Simulation summary

Q: What does r2SCAN+D4 give for a neutral Al vacancy (next to 4 P) in Al4 As1 P3 (space group Pmm2, orthorhombic) (32-atom cell)?
A: The cell spin magnetic moment is 3 μB and the largest local spin magnetic moment μ_spin is 0.392 μB.

Q: What does MGGAC give for a neutral O vacancy (5-fold site) in Ba4 Li1 O12 Ta3 (space group Im-3m, cubic) (40-atom cell) (remark: doubtful: the moment doesn't fit the electron count, so bands are partly filled on this k-mesh)?
A: The cell spin magnetic moment is 1.552 μB and the largest local spin magnetic moment μ_spin is 0.278 μB.

Q: What does HSEsol give for the (110) Ti1 V5 surface (space group C2/m, monoclinic) (14.5 Å film)?
A: The N(E) within ~0.2 eV of E_F is 0.897 states/eV per atom.

Task: estimate the HSE06 result for a (001) film of CaTiF6 (about 8 Å thick).
Answer: calculated band gap 7.04 eV

Task: estimate the HSE06 result for LaCu7O12 (space group Im-3) (remark: doubtful: the cells may be in different spin or electronic states, so their differences needn't come from the stated change).
Answer: N(E) within ~0.4 eV of E_F 0.246 states/eV per atom

Task: estimate the r2SCAN result for a neutral Ti vacancy (site 5 of 5) in C6 N1 Nb2 Ti5 (space group P1, triclinic) (28-atom cell, from the pure elements).
Answer: defect formation energy 7.00 eV

Q: What does HSE06 give for the (110) surface of Ti3AuAl2 (space group P4/mmm) (4.0 Å film)?
A: The E_vac − E_F is 4.13 eV.

Task: estimate the r2SCAN+D3(BJ) result for Rh replacing Al in Al1 Pt3 (space group Pm-3m, cubic) (1 in 8).
Answer: substitution energy 3.58 eV

Q: What does r2SCAN-L give for Au replacing Pd (site 2 of 3) in As3 Ba2 Pd4 Zn1 (space group P-4m2, tetragonal) (1 in 16)?
A: The N(E) within ~0.4 eV of E_F is 0.486 states/eV per atom.

Task: estimate the LDA result for a 2D sheet of Cd1 Hg1 Te2 (space group P21/c, monoclinic) (3 layers).
Answer: average electron effective mass 0.14 m0

Q: What does r2SCAN+rVV10 give for a 2D sheet of Bi1 Se1 Sn1 (space group P3m1, trigonal) (1 layer)?
A: The calculated band gap is 0.00 eV.

Task: estimate the vdW-DF-C09 result for Hg replacing Zn (next to 4 Ir and 6 Zn) in Ir4 La1 Zn8 (space group C2/m, monoclinic) (1 in 16) (remark: doubtful: it includes the strain energy of another functional's geometry).
Answer: substitution energy 0.73 eV

Q: What does PBEsol give for Ba replacing Sr (next to 4 Ag and 3 Ga) in Ag1 Ga1 Sr2 (space group Amm2, orthorhombic) (1 in 12)?
A: The substitution energy is 0.12 eV.

Q: What does r2SCAN give for RbAg2AuSe2 (space group C2/m)?
A: The compression modulus is 14 GPa.

Task: estimate the PBEsol result for a neutral Pd-on-Hf antisite in HfFePd6 (space group P4/mmm) (32-atom cell).
Answer: average outward displacement of the defect's nearest neighbors 0.007 Å and maximum atomic displacement in the host lattice 0.011 Å

Q: What does mBEEF give for the (010) surface of CoPS (space group Pmn21) (8.7 Å film)?
A: The calculated band gap is 0.00 eV.
In experiments on bulk CoPS (pyrite-type derivative, tetragonal), the band gap is 0.4 eV (298 K).

Task: estimate the HSE06 result for neutral Ge on the Al site in Ag1 Al1 Ba1 Ge2 (space group I-4m2, tetragonal) (25-atom cell, from the pure elements) (remark: doubtful: it includes the strain energy of another functional's geometry).
Answer: defect formation energy 0.63 eV

Task: estimate the HSE06 result for neutral Pd on the Cu site (site 2 of 3) in Cu4 Pd1 Sb3 Sr2 (space group P-4m2, tetragonal) (30-atom cell, from the pure elements) (remark: doubtful: it includes the strain energy of another functional's geometry).
Answer: defect formation energy -0.69 eV

Task: estimate the LDA result for Mg1 O5 Zn4 (space group Immm, orthorhombic).
Answer: calculated band gap 1.34 eV
When Zn0.8Mg0.2O (alloy, wurtzite, P63mc) is measured, the optical gap is 3.75 eV (film, 300 K, nominal composition, Mg fraction 0.1725 by EDX, Tauc plot of absorption).

Task: estimate the HSE06 result for In replacing B (site 2 of 3) in Al1 B5 N6 (space group C2, monoclinic) (1 in 20) (remark: doubtful: the cell isn't fully relaxed).
Answer: calculated widest gap in the density of states around E_F 4.671 eV and calculated ε(lowest unoccupied) − ε(highest occupied) 4.671 eV

Task: estimate the HISS result for Ni2 Pt1 Ti2 (space group P4/mbm, tetragonal).
Answer: N(E) within ~0.2 eV of E_F 0.304 states/eV per atom

Q: What does PBEsol give for Co1 Li35 O36 (space group R-3m, rhombohedral)?
A: The calculated widest gap in the density of states around E_F is 0.591 eV and the calculated ε(lowest unoccupied) − ε(highest occupied) is 0.591 eV.

Task: estimate the r2SCAN+SOC result for alpha-FeSi2.
Answer: N(E) within ~0.4 eV of E_F 0.377 states/eV per atom

Q: What does r2SCAN give for a neutral Pd vacancy in F1 N1 Pd1 (space group P-1, triclinic) (36-atom cell) (remark: doubtful: it relaxed to a cell whose proportions differ from the given one's by over 8%)?
A: The N(E) within ~0.4 eV of E_F is 0.202 states/eV per atom.

Task: estimate the r2SCAN+rVV10 result for Pt1 Se8 Sn2 Ti1 (space group P3m1, trigonal).
Answer: a 3.737 Å and c 23.95 Å

Task: estimate the WC result for neutral interstitial N in N4 Nb1 Ti1 W2 (space group Amm2, orthorhombic) (24-atom cell).
Answer: N(E) within ~0.4 eV of E_F 0.239 states/eV per atom

Q: What does LDA give for Br replacing S (site 2 of 2) in As2 P1 S3 Y6 (space group P-1, triclinic) (1 in 9)?
A: The N(E) within ~0.4 eV of E_F is 0.337 states/eV per atom.

Q: What does LDA give for a (010) thin film of Ca1 Cu2 Mg2 (about 9 Å thick (on the ordered crystal's own axes), with In for the outermost Mg)?
A: The E_vac − E_F is 3.85 eV.

Task: estimate the optB88-vdW result for a neutral Hf vacancy (next to 3 Se and 3 Te) in a sheet of Hf2 Se4 Te2 Ti1 (27-atom cell) (remark: doubtful).
Answer: E_vac − E_F 5.60 eV

Task: estimate the HSE06 result for the (010) Al4 Hf1 Ni2 Y1 surface (space group Amm2, orthorhombic) (4.1 Å film).
Answer: E_vac − E_F 4.11 eV

Q: What does r2SCAN give for LaPdAuAg (space group R3m)?
A: The a is 4.651 Å and the c is 14.29 Å.

Q: What does r2SCAN give for the (010) surface of CdHg2STe2 (space group Cmc21) (7.7 Å film)?
A: The surface energy γ is 0.19 J m-2.